Simulation summary

Calculations on Li2VNbO6 [R-3] with GGA-PBEsol yield a D<sub>calc</sub> of 4.295 g/cm3, a mean NN distance of 1.906 Å, a cell parameter a of 5.094 Å, a c lattice constant of 13.09 Å and a ⟨d⟩ from the V site to its 6 NNs of 1.868 Å.